Computed values

* Sr2PbCl6 (P42/mnm): r2SCAN+rVV10 Pb 6s PDOS per atom integrated over occupied states 2.0, occupied Pb 6s band center relative to the valence band maximum -5.53 eV, Pb 6p PDOS per atom integrated over occupied states 1.2, Cl 3p PDOS per atom integrated over occupied states 5.7, occupied Cl 3p band center relative to the valence band maximum -1.49 eV
* monoclinic FeTeO3F (#14): r2SCAN+U O 2p PDOS per atom integrated over occupied states 5.1, occupied O 2p band center relative to the valence band maximum -2.61 eV, F 2p PDOS per atom integrated over occupied states 5.7, occupied F 2p band center relative to the valence band maximum -3.67 eV